With r2SCAN+rVV10 with HSE06 band edges, we obtain for the silver vacancy in CsAgO (I4/mmm) (at the chemical potential limit most favorable to the defect) an E_f(q = +1, EF = E_VBM) of 0.88 eV, an E_f(q = 0, EF = E_VBM) of 1.29 eV and an E_f(q = -1, EF = E_VBM) of 2.46 eV.